DFT results

Crystal; Symmetry; Case; Theory; Remark; Result
reaction Mo(PhEt)2* + O* → Mo(PhEt)* + cyclo[C(CH2CH3)(O)CHCHCHCHCH]* on Mo(321) precovered with 7.8 O per nm²; -; 1.67 nm² cell, PhEt: ethylbenzene; harmonic transition-state theory on rev-vdW-DF2; "this method missed its lab check on clean surfaces' barriers; a pose with a barely broken bond is lower; an adsorbate's ring lies on the surface, and has nearly left its metal; an adsorbed state may be short-lived; the layer rearranges into a higher form than its reference, and a lower one may exist; the barrier may be far too high, as the path may not begin at the reactant's lowest pose; the path may rise further; the barrier may be too low, as DFT didn't follow the whole path; a lower path may have been missed; only an estimate, as no saddle converged; may be too fast, as any rise to the separated fragments isn't counted"; "base-10 logarithm of the per-site forward rate constant in s⁻¹ at 200 °C and unit coverages -34.7; base-10 logarithm of the per-site forward rate constant in s⁻¹ at 300 °C and unit coverages -26.7; base-10 logarithm of the per-site forward rate constant in s⁻¹ at 400 °C and unit coverages -21.1"
low quartz (silica); -; S-for-O substitution complexed with a Li interstitial, net spin 0 μB at charge +1 and 1 μB at charge 0; DD-r2SCAN; "one charge is never the lowest (negative U); the pair isn't bound at some charges; from an extrapolated curve; such values missed their lab check"; relaxation energy in charge state 0, from the equilibrium geometry of charge state +1 3.72 eV
boron nitride; No. 216; S-for-N substitution complexed with a B vacancy, charge -1, spin 1/2, about C3v symmetry, nucleus: B with 4 N at 1.51 to 1.60 Å, 3.52 Å from the atom with the most spin, mean of 3 alike; HSE06; in a test radical the isotropic part was over 25% off the all-electron value; "A(¹¹B) principal value (smallest in magnitude) -1.07 MHz; ¹¹B principal hyperfine component A2 (intermediate in magnitude) -1.85 MHz; ¹¹B hyperfine tensor eigenvalue of largest magnitude 2.93 MHz; core contribution to A_iso(¹¹B) -0.18 MHz"
bilayer of GaSe-type GaInSe2 (Se-Ga-In-Se from the bottom) on ZrSe2 midway between AbC AbbA and AbC BccB stacking; -; sites lettered from the bottom, anions in capitals, strained to a common lattice; rev-vdW-DF2 in Quantum ESPRESSO on VASP's geometries; "not checked against measurements; sensitive to the choice of valence shells"; energy relative to AbC AbbA stacking 24.24 meV per unit cell